Task: estimate the PBE0-D3(BJ)//ωB97X-D3(BJ) result for Ni(CH2CHCH2)2 + HCOOH → Ni(CH2CHCH2)(HCOO) + CH3CHCH2 (gas-phase protonolysis) (remark: the same calculation in ωB97M-V missed its lab check on activation energies).
Answer: enthalpy barrier at 298 K with respect to the free reactants on the singlet potential energy surface 26.2 kJ mol⁻¹

Task: estimate the CCSD(T)//PBE0-D3(BJ) result for the gas-phase reaction SnHI3 → SnHI2 + I.
Answer: bond dissociation enthalpy at 298 K 242.1 kJ mol⁻¹